Computed values

Crystal & Space group & System & Functional & Remark & Result \\
\hline
monoclinic Ca2ZnSbAs & P21/m, #11 & - & r2SCAN and r2SCAN+rVV10 & - & electronic permittivity 9.85; ionic permittivity 6.89; refractive index 3.14; birefringence 0.526; reflectance below the gap 0.267; electronic polarisability 24.3 Å³ per formula unit \\
trigonal Ba3MgTaNbO9 & P3m1, #156 & temp. 300 K & DFT-r2SCAN & - & frequency below which heat is carried (50%) 63 cm-1; frequency below which heat is carried (90%) 268 cm-1 \\
monoclinic BiCdO2Cl & P21/m, #11 & - & r2SCAN+rVV10 & - & mean phonon frequency (Bi) 115 cm-1; mean phonon frequency (Cd) 121 cm-1; mean phonon frequency (O) 402 cm-1; mean phonon frequency (Cl) 142 cm-1 \\
orthorhombic CaTi2O5 & Pbam, #55 & temp. 300 K & DFT-r2SCAN & - & lattice thermal conductivity within one 100 nm grain (a) 1.9 W/(m K); lattice thermal conductivity within one 100 nm grain (b) 3.6 W/(m K); lattice thermal conductivity within one 100 nm grain (c) 3.0 W/(m K) \\
antifluorite dipotassium hexachloroplatinate & - & hole carriers & r2SCAN + SOC & - & Seebeck coefficient at 900 K (doping 1e+18 per cm³) 796 μV/K; Seebeck coefficient at 900 K (doping 1e+19 per cm³) 598 μV/K; Seebeck coefficient at 900 K (doping 1e+20 per cm³) 399 μV/K; Seebeck coefficient at 900 K (doping 1e+21 per cm³) 198 μV/K \\
rhombohedral LaYMg2Ag4 & R-3m, #166 & - & DFT-r2SCAN & - & electron phonon coupling lambda 0.73; three lowest branches share of lambda 52 %; superconducting temperature 2.0 K; superconducting temperature anisotropic 2.2 K; superconducting temperature by McMillan's formula 2.3 K; superconducting temperature by Allen and Dynes formula 2.4 K \\
K2AgP & Cmcm & electrons & HSE06 + SOC & - & Seebeck coefficient at 900 K (doping 1e+18 per cm³) -555 μV/K; Seebeck coefficient at 900 K (doping 1e+19 per cm³) -358 μV/K; Seebeck coefficient at 900 K (doping 1e+20 per cm³) -180 μV/K; Seebeck coefficient at 900 K (doping 1e+21 per cm³) -82 μV/K \\
orthorhombic Sr5Al2As6 & Pbam, #55 & - & r2SCAN and r2SCAN+rVV10 & - & static dielectric constant 15.6 \\
beta-triboron silicide & - & temp. 600 K & DFT-r2SCAN & - & lattice thermal conductivity 18 W/(m K); isotopically pure lattice thermal conductivity 19 W/(m K); lattice thermal conductivity in 100 nm grains 9.8 W/(m K); lattice thermal diffusivity 5.5 mm²/s; isochoric heat capacity 3.35 MJ/(m³ K); heat capacity weighted anharmonic linewidth percent of frequency 0.91 \\
Sr2Cu2ZnO2Se2 & I4/mmm & - & DFT-r2SCAN & - & rms displacement at 298 K (Sr, c) 0.090 Å; rms displacement at 298 K (Sr, perpendicular to c) 0.088 Å; rms displacement at 298 K (Cu, c) 0.129 Å; rms displacement at 298 K (Cu, perpendicular to c) 0.167 Å; rms displacement at 298 K (Zn, c) 0.137 Å; rms displacement at 298 K (Zn, perpendicular to c) 0.071 Å \\
orthorhombic barium silicide & Pnma, #62 & temp. 300 K & DFT-r2SCAN & - & median free path (heat carriers) 34 nm; median speed (heat carriers) 2.2 km/s; median lifetime (heat carriers) 15 ps \\
orthorhombic silver tetrachloropalladate(II) (Ag2PdCl4) & Cmce, #64 & n-type conduction & r2SCAN + SOC & The undoped crystal's own electrons and holes change the coefficient by 10 μV/K or more up to 10¹⁹ per cm³ at 900 K, and the second set's often at heavier doping and lower temperature too. Those values, of which some even have their sign reversed, hang on the gap, and on giving electrons and holes the same relaxation time. r2SCAN usually makes a gap too narrow. HSE06 gives these bands a gap of 2.32 eV & Seebeck coefficient at 900 K (doping 1e+18 per cm³) 299 μV/K; Seebeck coefficient at 900 K (doping 1e+19 per cm³) -529 μV/K; Seebeck coefficient at 900 K (doping 1e+20 per cm³) -387 μV/K; Seebeck coefficient at 900 K (doping 1e+21 per cm³) -186 μV/K \\
monoclinic Cu2SiS3 & Cc & - & DFT-r2SCAN & without LO-TO splitting & highest zone-center phonon 555 cm⁻¹ \\
La2Cu2O2SeS & P4mm & - & DFT-r2SCAN & signs depend on the cell's orientation & ions' part of the Pockels coefficient (r51) 1.54 pm/V; ions' part of the Pockels coefficient (r33) 0.65 pm/V; ions' part of the Pockels coefficient (r13) -0.04 pm/V \\
orthorhombic Ca5Al2P6 & Pbam, #55 & - & r2SCAN + SOC & The undoped crystal's own electrons and holes change the coefficient by 10 μV/K or more up to 10¹⁹ per cm³ at 900 K, and the second set's often at heavier doping and lower temperature too. Those values hang on the gap, and on giving electrons and holes the same relaxation time. r2SCAN usually makes a gap too narrow. HSE06 gives these bands a gap of 1.19 eV & undoped conductivity over relaxation time (a, 600 K) 0.00070 ×10¹⁸ per Ω m s; undoped conductivity over relaxation time (a, 900 K) 0.012 ×10¹⁸ per Ω m s; undoped conductivity over relaxation time (b, 600 K) 0.0029 ×10¹⁸ per Ω m s; undoped conductivity over relaxation time (b, 900 K) 0.054 ×10¹⁸ per Ω m s; undoped conductivity over relaxation time (c, 600 K) 0.010 ×10¹⁸ per Ω m s; undoped conductivity over relaxation time (c, 900 K) 0.22 ×10¹⁸ per Ω m s \\
trigonal WMo2Te2Se4 & P3m1, #156 & - & r2SCAN+rVV10 & - & volume 22.9 Å³ per atom \\